Simulation summary

Ni2 Pd1 (space group P$\bar{3}$m1) by MGGAC => total magnetic moment per atom 0.62 μ_B/atom
Co2 Li1 Si1 (space group Fm$\bar{3}$m) by HSE06 => bulk modulus B$_0$ 197 GPa
N2 Ta1 Ti1 V1 Zr1 (space group Pmm2), 1/1 superlattice by r2SCAN => mean bond length at the Zr site for 5-fold coordination 2.253 Å
γ-MoC (space group P-6m2) by r2SCAN => electronic density of states near the Fermi level (within about 0.4 eV) 0.213 states/eV per atom
ordered Mo$_{0.5}$W$_{0.5}$O$_3$ (space group P3), 1/1 superlattice by HSE06 => volume per atom 12.2 Å³/atom
Mg2 O6 Ti1 Zr1 (space group R3), 1/1 superlattice by HSE06 => conduction-band effective mass 2.07 m0
Ba2 K1 P2 Rb1 (space group P$\bar{4}$m2), 2/2 superlattice by PBEsol => ΔE$_f$ -0.65 eV/atom
ordered Mo$_{0.5}$W$_{0.5}$N$_2$ (space group P$\bar{6}$m2), 1/1 superlattice by SCAN => volume per atom 9.5 Å³/atom
Ca2 Mo1 O8 W1 (space group I$\bar{4}$), 1/1 superlattice by r2SCAN => theoretical density 5.173 g/cm^3, average distance from each atom to its closest neighbor 1.899 Å, unit cell dimension a 5.247 Å, c-axis length 11.38 Å, mean bond length at the W site for 4-fold coordination 1.798 Å, mean bond length at the Mo site for 4-fold coordination 1.781 Å
Ge1 P2 Sb2 Si1 Zn2 (space group P1), 1/1 superlattice by HSE06 => computed E$_{gap}$ 1.25 eV
S4 Sn1 Ti1 (space group P$\bar{4}$m2), 2/2 superlattice by LDA (remark: doubtful: the gap is so narrow that the bands may be inverted) => directional harmonic mean hole mass ⟨1/m$_h$*⟩⁻¹ 0.460 m0
ZrTiIr6 (space group R-3m), 2 + 2 superlattice by MACE-MPA-0 (machine-learned potential) => ΔE$_f$ -0.70 eV/atom